DFT results

Calculations on C18H12BrN5O (P-1) with r2SCAN+rVV10 yield a hole mass along an axis tilted 14° from [110] of 16 m_0 and an effective mass of holes at 22° to the bc-plane normal of 20 m_0.